Simulation summary

DFT (r2SCAN) run on MoFe2B4 [Immm], (141) surface finished: surface energy = 2.30 J/m²
DFT (r2SCAN) run on Li3Pt6Al(021) surface [Cmmm, No. 65] finished: surface energy = 1.40 J/m²